Pt3Pd7 (space group C2/m), (100)-oriented surface, 20.6 Å thick layer by r2SCAN => surface formation energy 2.0 J m⁻²